Simulation summary

Within LAK on r2SCAN geometries, an O atom (bonded to 2 Ga and 1 Zn; 3.04 Å from the defect) at an O vacancy holding one H (charge -1; as H on metal; the missing O was bonded to 1 In, 1 Ga and 1 Zn; nearest metals Zn at 1.5 Å, Ga at 1.9 Å, In at 2.2 Å, Zn at 2.7 Å and In at 3.1 Å) in InGaZnO₄ (amorphous, low density, 5.24 g/cm³) (remark: such values missed their lab check; a learned potential made the glass; metals trap two of the electrons, and in HSE06 such forms are almost never as stable as charge +1) is found to have a ¹⁷O quadrupolar coupling constant C_Q of 4.82 MHz.